First-principles data

rev-vdW-DF2 run on pristine Mo(110), band of the rock of CH3 bonded to C (mixed with the wag of CH2 bonded to C and Zn; the 4th highest in wavenumber of 5 such; 2 modes per cell) at the reacting site after the step ZnEt2 → ZnEt* + Et*, 1.1 nm² cell (remark: not checked against measurements; the product may have lower forms) finished: infrared intensity (per cell, field normal to the surface) = 0.7 km/mol